{"compound": "rock-salt AgCl", "space_group": "Fm-3m", "system": "+1.5% shear strain between [001] and [110]", "method": "GFN1-xTB (tight binding)", "remark": "doubtful", "hole eff. mass (directional harmonic avg.) [m₀]": 0.935}